Computed values

r2SCAN meta-GGA run on an O vacancy near the interface of amorphous HfO2 on amorphous Al2O3, 4.2 Å into the amorphous Al2O3 from interface 2, at a site bonded to 3 Al (remark: one site in one model; a metastable level in HSE06; the same calculation in HSE06 missed its lab check) finished: Fermi level above the amorphous HfO2 VBM at which charge states +1 and 0 have equal formation energy = 2.35 eV
HSE06 hybrid DFT run on interstitial hydrogen near the interface between amorphous HfO2 and the underlying amorphous SiO2, d = 0.4 Å from interface 2 into a-SiO2, bonding: 1 O (q = +1), 1 Si (q = -1) (remark: one site in one model; not converged with the cell's size; its depth differs with its charge; this method missed its lab check) finished: Fermi level above the amorphous HfO2 VBM at which charge states +1 and -1 have equal formation energy = 3.70 eV, trap depth below the conduction band of amorphous HfO2, +1/-1 transition = 1.86 eV, Fermi level above the amorphous SiO2 VBM at which charge states +1 and -1 have equal formation energy = 4.16 eV, trap depth below the conduction band of amorphous SiO2, +1/-1 transition = 3.31 eV